1. a-In-Zn-O (cation ratio In:Zn = 5:1), In atom (with a share of the trapped electrons; neighbours O at 2.04, 2.09 and 2.11 Å; nearest metal In at 2.88 Å; 1.65 Å from the defect) at an O vacancy (charge 0; the missing O was bonded to 3 In; nearest metals In at 1.6 Å, In at 1.7 Å, In at 2.0 Å and In at 3.8 Å): r²SCAN (remark: such values missed their lab check, which had only other elements; a learned potential made the glass) indium-115 quadrupolar coupling C_Q -143 MHz, electric field gradient asymmetry parameter 0.20
2. a-In-Ga-O (cation ratio In:Ga = 2:1), In atom (with a share of the trapped electrons; neighbours O at 2.12, 2.25, 2.27 and 2.29 Å; nearest metal Ga at 2.75 Å; 1.97 Å from the defect) at an O vacancy holding one H (charge -1; as H on metal; the missing O was bonded to 2 In and 1 Ga; nearest metals Ga at 1.5 Å, In at 2.0 Å, In at 2.6 Å, In at 3.2 Å and Ga at 3.2 Å): r²SCAN (remark: such values missed their lab check, which had only other elements; a learned potential made the glass; it may ionize in a larger cell; metals trap two of the electrons, and in HSE06 such forms are almost never as stable as charge +1) indium-115 quadrupolar coupling C_Q -117 MHz, electric field gradient asymmetry parameter 0.40